Formula & Case & Theory & Remark & pre-reaction adsorption energy, negative for a bound state [eV] \\
\hline
amorphous SiO$_{2}$ surface bearing 4.1 OH per square nanometre & etch step (*O)2Si(OH)2 + HF(g) → (*O)SiF(OH)2 + *OH (HF breaking the Si-O back bond, with a neighbouring group of the surface as the proton's relay), starting geometry around one Si atom: Si-O bonds of 1.60, 1.63, 1.64 and 1.64 Å, in a cell of 1.45 nm² & ωB97M-V//r2SCAN+rVV10 & not checked against measurements; one patch of a glass that a learned potential made; one site of one small amorphous model; the surface is metastable, as it has a lower form & -0.70 \\